Computed values

At the optB88-vdW level, Zr2SSeTe2 (space group P3m1) (uniaxially strained by +0.8% along [11-20]) shows a mean atomic volume of 27.9 Å^3/atom.